| Formula | Space group | System | Method | Remark | Result |
|---|---|---|---|---|---|
| trigonal ZnCdMgSe3 | P3m1 | V_Zn (q = 0), 54-atom cell | DD-r²SCANH | doubtful | M_tot per cell 2 μB |
| tetragonal InZn2La2 | P4/mbm | (100)-oriented surface, 10.8 Å film | PBEsol | - | E_vac − EF 2.94 eV |
| Sc5SbAs3S | Imm2 | - | PBEsol | - | formation energy from the elements -1.42 eV per atom |
| tetragonal La2SbO2 | I4/mmm | - | PET-MAD-S 1.6 (machine-learned potential) | - | atomic volume 22.8 Å^3/atom |
| monoclinic BeAs2 | C2/c | Pb_As (site 2 of 5), 1 in 16 | LDA | doubtful: it includes the strain energy of another functional's geometry | ΔE_sub 1.36 eV |
| ZrBrCl | - | Se_Cl in a sheet, 25% Se | PBEsol | doubtful | E_vac − EF 4.68 eV |
| rhombohedral Sn3Cu2Au | R-3c | V_Sn (q = 0), 24-atom cell | SG4 | - | density of states within about 0.4 eV of the Fermi energy 0.368 states/eV per atom |
| orthorhombic Al5GaAs3Sb3 | Pmm2 | Sn_Sb (site 1 of 3), 1 in 6 | r2SCAN | doubtful | ΔE_sub 1.20 eV |